r²SCAN predicts that N_O-H complex near the a-Al₂O₃/a-InGaZnO₄ interface (6.5 Å into the amorphous InGaZnO4 from interface 1) (remark: one site in one model; a metastable level in HSE06; the glass itself may hold the carrier; the passivant doesn't stay bonded at the defect; the same calculation in HSE06 missed its lab check) has an E_t − E_v (+1/0), a-InGaZnO₄ of 0.25 eV.
r²SCAN predicts that an O vacancy with added Se near the interface of amorphous SiO2 on amorphous InGaZnO4 (1.3 Å into the amorphous InGaZnO4 from interface 1) (remark: one site in one model; a metastable level in HSE06; the glass itself may hold the carrier; includes a wider rearrangement of the stack; the same calculation in HSE06 missed its lab check) has an E_t − E_v (+3/+2), a-InGaZnO₄ of 0.60 eV, an E_t − E_v (+2/+1), a-InGaZnO₄ of 1.50 eV and an E_t − E_v (+1/0), a-InGaZnO₄ of 0.54 eV.